Computed values

Crystal, Symmetry, System, Theory, Remark, Theoretical widest gap near the Fermi level [eV]
PdPbF₆, R3̄m, "point defect Hᵢ⁰, 32-atom simulation cell", DFT (PBEsol), doubtful, 0.629